{"compound": "MgZn2O3", "space_group": "I-4m2", "system": "+1.2% biaxial strain in the (001) plane", "method": "rigid-ion Morse (force field)", "remark": "without LO-TO splitting", "ω_max(Γ) [cm-1]": 645}
{"compound": "orthorhombic ordered Cd0.5Zn0.5S", "space_group": "Pmn21", "method": "DFT (PBE)", "remark": "without LO-TO splitting", "ω_max(Γ) [cm-1]": 306}
{"compound": "HfSi5N8", "space_group": "R-3m", "method": "GFN1-xTB (tight binding)", "remark": "without LO-TO splitting", "ω_max(Γ) [cm-1]": 759}
{"compound": "GaScO3", "space_group": "R3m", "method": "DFT (PBEsol)", "remark": "without LO-TO splitting", "ω_max(Γ) [cm-1]": 720}